TASK on r2SCAN geometries predicts that ZnO:Nb (P6_3mc, N_Nb = 8.8×10²⁰ cm⁻³, substitutional on 2.08% of the Zn sublattice) (periodic array of neutral dopants, at the undoped r2SCAN lattice, site symmetry m, no spin-orbit coupling) (remark: the same calculation in HSE06 missed its lab check; another form is close in energy, and other methods may prefer it; dopant states pin the Fermi level, so the carrier count is an estimate) has a c-axis optical effective mass of the undoped host at the same electron density in the rigid-band approximation of 0.468 mₑ and a rigid-band optical mass m*_opt perpendicular to c of the undoped crystal at matched electron density of 0.490 mₑ. one-shot HSE06 on r2SCAN+rVV10 orbitals and geometries predicts that a t-ZrO2 (110) slab in vacuum (P42/nmc, 4 cation layers) (indexed on a 3.6 × 3.6 × 5.2 Å cell, with 2 H2O taken up on each face per 26 Å² cell) (remark: the same calculation in r2SCAN+rVV10 missed its lab check) has a γ_surf (mean of both faces, relative to the crystal and free H2O at 0 K) of -0.11 J/m². HSE06 on r2SCAN geometries gives an O atom (bonded to 1 In and 2 Ga; 3.88 Å from the defect) at interstitial H (charge -1; as a hydroxyl; nearest metals In at 2.5 Å, Ga at 2.6 Å, Ga at 2.7 Å, In at 2.8 Å and Ga at 2.9 Å) in amorphous-phase InGaZnO4 (remark: such values missed their lab check; a learned potential made the glass; metals trap two of the electrons, and in HSE06 such forms are almost never as stable as charge +1) an oxygen-17 quadrupolar coupling C_Q of 6.23 MHz. r2SCAN molecular dynamics predicts that one impact of a neutral 14 eV Ar atom on graphite(0001) (incident at 45° from the normal, on a line that passes 1.47 Å from C at the top and 0.92 Å from C at the top, slab at 0 K, depths below the host's highest atom, negative above it) (remark: one trajectory, not a mean) has a kinetic energy of the substrate at t = 58.3 fs of 3.24 eV, a kinetic energy of the substrate at t = 70.5 fs of 3.70 eV, a kinetic energy of the substrate at t = 82.5 fs of 3.40 eV, a kinetic energy of the substrate at t = 94.5 fs of 3.83 eV, a kinetic energy of the substrate at t = 106.4 fs of 3.25 eV and a kinetic energy of the substrate at t = 147.2 fs of 3.44 eV.